Calculated properties

Calculations on the bond scission of adsorbed BH₂N(CH₃)₂ that gives BHN(CH₃)₂* and H* on molybdenum (321) with rev-vdW-DF2 yield a length of the breaking B-H bond in the transition state of 1.77 Å, an abs(ν_imag) at the TS, rigid slab of 539 cm⁻¹, a Q_ads^TS (Bader, net) of -0.89 e and a ZPVE correction to the forward barrier height of -0.14 eV.